According to SevenNet-0 (machine-learned potential), ordered Cd0.2Hg0.4Zn0.4S (R3m, rhombohedral) has a volume of 24.1 Å^3/atom.

At the MS2 level, Li7Zn (Fm-3m) shows a heat of formation of -0.01 eV per atom.

According to r2SCAN meta-GGA, K2SrCdBiSb (I212121, orthorhombic) (fixed K2CaCdBiSb cell) has a lowest zone-centre optic mode frequency (negative when imaginary) of 45.49 cm-1.

At the HISS+SOC level, K2Ca2SbBi (P4mm, tetragonal) shows a lowest zone-centre optic mode frequency (negative when imaginary) of 46.73 cm-1.

At the HSE06 hybrid DFT level, AgY2 (P4/mmm) (remark: doubtful: it includes the strain energy of another functional's geometry) shows a heat of formation of -0.21 eV per atom.

At the DFT (PBEsol) level, bismuth oxide (Bi2O3) (P-421c, tetragonal) shows a static dielectric constant ε0 of 35.7. Experimentally, Bi2O3 (P21/c) has a static permittivity of 40.

According to HSE06 hybrid DFT, Cd4Hg3S6Se (R3m, rhombohedral) (under 4 GPa) has a computed lowest direct bandgap of 0.756 eV.

According to r2SCAN meta-GGA, CaLaAuGa (F-43m, cubic) has a N(E) within ~0.2 eV of EF of 0.591 states/eV per atom and an avg. Fermi velocity vF of 5.185 10⁵ m/s.

At the DFT (PBEsol) level, NbSiBi (P4/nmm, tetragonal) shows an elastic stiffness coefficient c33 of 191.3 GPa, an elastic stiffness coefficient c44 of 101.8 GPa, a VRH Poisson's ratio of 0.217, a vL (polycrystal) of 5.042 km s⁻¹, a transverse wave speed cT in a polycrystalline solid of 3.032 km s⁻¹ and a θD from elastic constants of 373.4 K.

According to HSE06 hybrid DFT, GaBP2 (P3m1, trigonal) (+3% equibiaxial strain in (0001)) has a lowest zone-centre optic mode frequency (negative when imaginary) of 74.80 cm-1.

At the r2SCAN meta-GGA level, TaAu5 (C2/m, monoclinic) (under 3 GPa) shows a volume of 17.3 Å^3/atom.

At the r²SCAN+D3(BJ) level, VZrS3Se (Cm, monoclinic) shows a magnetic moment of 0.17 μB per atom.